Simulation summary

Formula, Case, Theory, Remark, Result
amorphous HfO2 film surface with an areal OH density of 6.7/nm², "methanethiol adsorbed, surface cell area 1.19 nm²", transition-state theory on HSE06-D3(BJ)//r2SCAN+rVV10, not checked against measurements; one patch of a glass that a learned potential made, "activation energy of non-dissociative desorption at 250 °C (Arrhenius) 0.84 eV; lg(k_des/s⁻¹), molecular desorption, T = 150 °C 6.4; lg(k_des/s⁻¹), molecular desorption, T = 250 °C 8.3; lg(k_des/s⁻¹), molecular desorption, T = 350 °C 9.6; lg(k_des/s⁻¹), molecular desorption, T = 450 °C 10.5"
amorphous SiO2 film surface with an areal OH density of 4.1/nm², "bis(ethylcyclopentadienyl)ruthenium adsorbed on a full inhibitor layer of trimethoxy(propyl)silane (bound by Si(nPr)(OMe)3 + H* → SiC5H13O2* + CH4O; 2.8 per nm²), surface cell area 1.45 nm²", transition-state theory on r2SCAN+rVV10, not checked against measurements; one patch of a glass that a learned potential made; the slab has a lower form; with estimated vibrations, "activation energy of non-dissociative desorption at 250 °C (Arrhenius) 0.55 eV; log10(ν_des / s⁻¹) for desorption of the intact molecule at 250 °C 18.2; lg(k_des/s⁻¹), molecular desorption, T = 150 °C 11.7; lg(k_des/s⁻¹), molecular desorption, T = 250 °C 13.0"
"TiN(111), with a full layer of O in the places of the next N, and H on one O in three", "HfCl4 adsorbed, 0.93 nm² cell", transition-state theory on optB88-vdW//r2SCAN+rVV10, not checked against measurements; includes a surface proton's move, "activation energy of non-dissociative desorption at 250 °C (Arrhenius) 1.29 eV; lg(k_des/s⁻¹), molecular desorption, T = 150 °C 2.7; lg(k_des/s⁻¹), molecular desorption, T = 250 °C 5.6; lg(k_des/s⁻¹), molecular desorption, T = 350 °C 7.6; lg(k_des/s⁻¹), molecular desorption, T = 450 °C 9.0"
clean Ru(0001), "dichlorodimethylsilane adsorbed, surface cell area 1.01 nm²", transition-state theory on rev-vdW-DF2//r2SCAN+rVV10, this method missed its lab check on desorption, "activation energy of non-dissociative desorption at 250 °C (Arrhenius) 0.58 eV; lg(k_des/s⁻¹), molecular desorption, T = 150 °C 9.4; lg(k_des/s⁻¹), molecular desorption, T = 250 °C 10.7; lg(k_des/s⁻¹), molecular desorption, T = 350 °C 11.6; lg(k_des/s⁻¹), molecular desorption, T = 450 °C 12.2"
amorphous Si3N4 with surface densities of 4.3 NH2 and 4.3 NH per nm², "(2,4-dimethylpentadienyl)(ethylcyclopentadienyl)ruthenium adsorbed on a full inhibitor layer of acetylacetone (enol) (bound by Hacac + NH2* → C5H7O2* + NH3; 3.4 per nm²), less one molecule per cell,, surface cell area 1.16 nm²", transition-state theory on HSE06-D3(BJ)//r2SCAN+rVV10, not checked against measurements; crowded by its periodic images; one patch of a glass that a learned potential made; the slab has a lower form; with estimated vibrations, "activation energy of non-dissociative desorption at 250 °C (Arrhenius) 0.78 eV; lg(k_des/s⁻¹), molecular desorption, T = 150 °C 9.6; lg(k_des/s⁻¹), molecular desorption, T = 250 °C 11.4; lg(k_des/s⁻¹), molecular desorption, T = 350 °C 12.6"
amorphous Al2O3 film surface with an areal OH density of 7.2/nm², "(tert-butyl)phosphine adsorbed, surface cell area 1.11 nm²", transition-state theory on optB88-vdW//r2SCAN+rVV10, not checked against measurements; one patch of a glass that a learned potential made; the slab has a lower form, "activation energy of non-dissociative desorption at 250 °C (Arrhenius) 0.90 eV; lg(k_des/s⁻¹), molecular desorption, T = 150 °C 6.4; lg(k_des/s⁻¹), molecular desorption, T = 250 °C 8.5; lg(k_des/s⁻¹), molecular desorption, T = 350 °C 9.9; lg(k_des/s⁻¹), molecular desorption, T = 450 °C 10.8"
clean W(110), "MoOF4 adsorbed on a full inhibitor layer of (dimethylamino)trimethylsilane (bound by SiMe3(NMe2) → SiC5H14N* + ½ H2; 2.0 per nm²), less one molecule per cell,, surface cell area 1.48 nm²", transition-state theory on r2SCAN+rVV10, not checked against measurements; with estimated vibrations, "activation energy of non-dissociative desorption at 400 °C (Arrhenius) 4.64 eV; log10(ν_des / s⁻¹) for desorption of the intact molecule at 400 °C 18.5; lg(k_des/s⁻¹), molecular desorption, T = 250 °C -26.3; lg(k_des/s⁻¹), molecular desorption, T = 400 °C -16.3; lg(k_des/s⁻¹), molecular desorption, T = 550 °C -9.9"
bare Mo(110), "tricarbonyl(cycloheptatriene)molybdenum adsorbed on a full inhibitor layer of acetylacetone (enol) (bound by Hacac → C5H7O2* + ½ H2; 3.3 per nm²), less one molecule per cell,, 1.54 nm² cell", transition-state theory on optB88-vdW//r2SCAN+rVV10, not checked against measurements; with estimated vibrations, "activation energy of non-dissociative desorption at 250 °C (Arrhenius) 1.34 eV; lg(k_des/s⁻¹), molecular desorption, T = 150 °C 4.8; lg(k_des/s⁻¹), molecular desorption, T = 250 °C 7.9; lg(k_des/s⁻¹), molecular desorption, T = 350 °C 9.9"
clean Cu(111), "RuO4 adsorbed on a full inhibitor layer of acetylacetone (enol) (bound by Hacac → C5H7O2* + ½ H2; 2.7 per nm²), less one molecule per cell,, surface cell area 1.48 nm²", transition-state theory on r2SCAN+rVV10, "not checked against measurements; the inhibitors move aside, over an unknown barrier; with estimated vibrations", "activation energy of non-dissociative desorption at 250 °C (Arrhenius) 4.03 eV; log10(ν_des / s⁻¹) for desorption of the intact molecule at 250 °C 17.0; lg(k_des/s⁻¹), molecular desorption, T = 150 °C -31.0; lg(k_des/s⁻¹), molecular desorption, T = 250 °C -21.8; lg(k_des/s⁻¹), molecular desorption, T = 350 °C -15.6"